BH3 adsorbed on Mo(321) was studied in rev-vdW-DF2, where its change in zero-point energy upon adsorption equals 0.01 eV, its Bader charge on the adsorbate (net) equals -0.85 e, its ΔWF on adsorption, 1.11 nm² per adsorbate equals -0.02 eV and its highest-frequency harmonic mode of the adsorbate equals 1918 cm^-1.

Within rev-vdW-DF2, BH2N(C(CH3)(NCH3))(CH3) adsorbed on Ru(10-15) is found to have a change in zero-point energy upon adsorption of -0.07 eV, a Bader charge on the adsorbate (net) of -0.62 e, a ΔWF on adsorption, 1.35 nm² per adsorbate of -0.77 eV and a highest-frequency harmonic mode of the adsorbate of 3034 cm^-1.

Rh(hfac)(CO)2 adsorbed on Rh(111) (hfac: hexafluoroacetylacetonate) was studied in rev-vdW-DF2, where its change in zero-point energy upon adsorption equals -0.1 eV, its Bader charge on the adsorbate (net) equals -0.95 e, its ΔWF on adsorption, 1.57 nm² per adsorbate equals 0.40 eV and its highest-frequency harmonic mode of the adsorbate equals 3059 cm^-1.

SiBr₃CH₃/C54-TiSi₂(111) (Si-terminated) was studied in rev-vdW-DF2, where its change in zero-point energy upon adsorption equals 0.02 eV, its Bader charge on the adsorbate (net) equals -0.03 e, its ΔWF on adsorption, 1.36 nm² per adsorbate equals -0.56 eV and its highest-frequency harmonic mode of the adsorbate equals 3041 cm^-1.